First-principles data

diamond cubic elemental silicon, Te–vacancy complex (Te(Si)–V(Si)), 0 charge state, spin-1, near-C_3v symmetry by DD-PBE0 on HSE06 geometries (remark: such values missed their lab check; the ground state is unsure; not corrected for spin contamination) → zero-field splitting D (spin-spin part only) 597 MHz, size of the zero-field splitting E (spin-spin part only) 0.00 MHz
wurtzite gallium mononitride, Sc–N complex (Sc(Ga)–N(i)), +1 charge state, spin-1, near-Cs symmetry by PBEsol on HSE06 geometries (remark: such values missed their lab check; not corrected for spin contamination; values under 150 MHz may be the supercell's) → zero-field splitting D (spin-spin part only) 14809 MHz, size of the zero-field splitting E (spin-spin part only) 53 MHz
4H-carborundum, Mg replacing Si paired with vanadium replacing Si, 4H host, +1 charge state, spin-1 center at hexagonal and quasi-cubic Si sites, symmetry close to Cs by DD-PBE0 on HSE06 geometries (remark: such values missed their lab check; not corrected for spin contamination) → zero-field splitting D (spin-spin part only) 1335 MHz, size of the zero-field splitting E (spin-spin part only) 186 MHz